Crystal & Symmetry & System & Method & Remark & Result \\
\hline
Sc$_2$Re$_2$BC$_2$ & P1 & - & HSE03 & - & density of states within about 0.4 eV of the Fermi level 0.318 states/eV per atom \\
CoIn$_3$ & P4$_2$/mnm & +2.25% uniaxial strain parallel to [110] & optPBE-vdW & doubtful: the average over energy may be far from the value at the Fermi level itself, and can even change the other way & density of states within about 0.4 eV of the Fermi level 0.470 states/eV per atom \\
MoCu$_3$RuNi$_3$ & Amm2 & - & vdW-DF & - & density of states within about 0.4 eV of the Fermi level 1.049 states/eV per atom; spin polarisation near the Fermi level -9.32 %; largest spin moment on one atom 0.791 μB \\
Ta$_4$Pd$_4$AgAu$_3$ & C2 & - & r2SCAN & - & density of states within about 0.4 eV of the Fermi level 0.446 states/eV per atom \\
PtNiAl$_2$ & Fm$\bar{3}$m & - & MN15-L & - & density of states within about 0.4 eV of the Fermi level 0.367 states/eV per atom \\
Pt$_2$NiCu$_9$ & Cmmm & (001) in-plane biaxial strain of +4.5% & WC & - & density of states within about 0.4 eV of the Fermi level 0.527 states/eV per atom \\
Fe2NiB & Pnma & +3% shear strain between [001] and [100] & LDA & - & density of states within about 0.4 eV of the Fermi level 0.784 states/eV per atom; spin polarisation near the Fermi level -27.61 %; largest spin moment on one atom 2.071 μB \\
Au$_9$InSn$_2$ & P4/mmm & - & r2SCAN & - & density of states within about 0.4 eV of the Fermi level 0.330 states/eV per atom \\
MgCd$_5$Se$_6$ & P$\bar{6}$2m & in the unit cell of Ca$_5$MgSe$_6$ & PBEsol & - & density of states within about 0.4 eV of the Fermi level 0.202 states/eV per atom \\
neptunium disilicide & C2/c & (010) in-plane biaxial strain of +1% & N12 & - & density of states within about 0.4 eV of the Fermi level 1.658 states/eV per atom; largest spin moment on one atom 3.502 μB \\
IrMn & P4/mmm & +3.6% shear deformation between [110] and [001] & WC & - & density of states within about 0.4 eV of the Fermi level 0.977 states/eV per atom; largest spin moment on one atom 1.961 μB \\
Ir5Co & Amm2 & spins 90° spiral & PBEsol & - & density of states within about 0.4 eV of the Fermi level 1.291 states/eV per atom; largest spin moment on one atom 1.088 μB \\
TaNbVWTe$_8$ & Cm & (100) in-plane biaxial strain of +4.5% & r2SCAN & - & density of states within about 0.4 eV of the Fermi level 0.477 states/eV per atom; spin polarisation near the Fermi level 2.30 %; largest spin moment on one atom 1.886 μB \\
Zr$_2$Ti$_5$C$_3$N$_4$ & R3m & under biaxial strain of +2.4% in the (0001) plane, other dimensions fixed & AM05 & - & density of states within about 0.4 eV of the Fermi level 0.339 states/eV per atom \\
FeCo$_3$Pd & P$\bar{1}$ & P$\bar{1}$ configuration, 62% heteroatomic pairs & HSE06 & - & density of states within about 0.4 eV of the Fermi level 0.307 states/eV per atom; spin polarisation near the Fermi level -34.17 %; largest spin moment on one atom 3.296 μB \\
TiW$_3$Si$_2$C$_6$ & P3m1 & - & r2SCAN+rVV10 & doubtful: the average over energy may be far from the value at the Fermi level itself, and can even change the other way & density of states within about 0.4 eV of the Fermi level 0.372 states/eV per atom \\
YRh6Ge4 & P-6m2 & - & rMS-RPBEl & - & density of states within about 0.4 eV of the Fermi level 0.419 states/eV per atom \\
Hf3Zr2VN6 & P3m1 & -1% biaxial strain in the (0001) plane & HLE17 & - & density of states within about 0.4 eV of the Fermi level 0.476 states/eV per atom \\
ZrTaC$_2$ & P$\bar{3}$m1 & - & PBEsol+SOC & - & density of states within about 0.4 eV of the Fermi level 0.265 states/eV per atom \\
Ag$_3$ZrSe$_4$ & Amm2 & - & PBEsol & - & density of states within about 0.4 eV of the Fermi level 0.377 states/eV per atom; energy relative to the Fmm2 order 12.83 meV/atom \\
Cu$_2$HgGeTe$_4$ & Ama2 & - & PBEsol & - & density of states within about 0.4 eV of the Fermi level 0.377 states/eV per atom; energy relative to the I-42m order 46.08 meV/atom \\
R-phase NiTi & P$\bar{3}$ & +2.25% shear deformation between [0001] and [1$\bar{1}$00] & r2SCAN & - & density of states within about 0.4 eV of the Fermi level 1.079 states/eV per atom; energy relative to the unstrained cell 0.950 meV/atom; shear stress 1.030 GPa \\
HfTi$_2$PdNi$_3$Sb$_4$ & Pm & - & HSE03 & - & density of states within about 0.4 eV of the Fermi level 0.309 states/eV per atom \\
Al$_6$As$_3$Sb$_2$Bi & C2/m & - & BEEF-vdW & - & density of states within about 0.4 eV of the Fermi level 0.397 states/eV per atom \\